Calculated properties

r2SCAN+rVV10 predicts that Li3TaO4 (#13) has a shear modulus of 67 GPa and a Young's modulus of 165 GPa.

r2SCAN predicts that Sc2Nb3Si3 (#38) has a shear modulus of 92 GPa and a Young's modulus of 229 GPa.

r2SCAN gives Ti3SiO (#63) a shear modulus of 101 GPa and a Young's modulus of 256 GPa.

r2SCAN+rVV10 predicts that Sr2Mg13Zn4 (#12) has a shear modulus of 26 GPa and a Young's modulus of 65 GPa.

r2SCAN+rVV10 gives TlAgTe (#62) a shear modulus of 12 GPa and a Young's modulus of 33 GPa.

r2SCAN gives Mg4Cd2N (#141) a shear modulus of 38 GPa and a Young's modulus of 96 GPa.

r2SCAN+rVV10 predicts that MgTi4N5 (C2/m) has a shear modulus of 201 GPa and a Young's modulus of 483 GPa.

r2SCAN predicts that Hf2Ti2C3 (#12) has a shear modulus of 151 GPa and a Young's modulus of 359 GPa.

r2SCAN+rVV10 gives Ti2Sn3O10 (#35) a shear modulus of 105 GPa and a Young's modulus of 272 GPa.

r2SCAN+U predicts that TmMn2O5 (#55) has a shear modulus of 94 GPa and a Young's modulus of 241 GPa.

r2SCAN predicts that FeNbO4 (#12) has a shear modulus of 61 GPa and a Young's modulus of 163 GPa.

r2SCAN predicts that Zn5SeS4 (I-4m2) has a shear modulus of 34 GPa and a Young's modulus of 90 GPa.

r2SCAN gives Rb8Li8Mg7CoO16 (#8) a shear modulus of 30 GPa and a Young's modulus of 76 GPa.

r2SCAN gives Zr4RuTe4 (#87) a shear modulus of 28 GPa and a Young's modulus of 73 GPa.

r2SCAN predicts that Nb5Ge3 (I4/mcm) has a shear modulus of 114 GPa and a Young's modulus of 286 GPa.

r2SCAN+rVV10 predicts that BeSnSb2 (#122) has a shear modulus of 35 GPa and a Young's modulus of 86 GPa.